Simulation summary

Formula	Space group	Case	Theory	Result
beryllium nitride	#160	temperature: 300, bands: hse06, carriers: electrons, doping: 19	AMSET without the carriers' screening of phonons (r2SCAN's bands fitted to HSE06's, with spin-orbit coupling)	AMSET thermopower at n = 10¹⁹ cm⁻³ and T = 300 K -231 μV/K; AMSET-calculated power factor (PF) at room temperature, maximised over electron concentration 18.0 μW/(cm K²); peak n-type thermoelectric power factor S²σ at room temperature along the most favorable axis, from AMSET 21.1 μW/(cm K²); thermoelectric power factor (PF) anisotropy ratio, best/worst axis, with electron doping optimised for the best axis (AMSET, T = 300 K) 1.3; peak dimensionless figure of merit for electron carriers at room temperature with an assumed phonon thermal conductivity κph 0.49
Cr3O5	#2	-	r2SCAN+U	mean atomic volume 10.7 Å3/atom